First-principles data

Calculations on ZrY2O5 in C2/c, no. 15 with HSE06 yield a calculated band gap Eg of 4.8 eV.
Calculations on GeNbO4 in I41/amd with r2SCAN yield a calculated band gap Eg of 0.6 eV.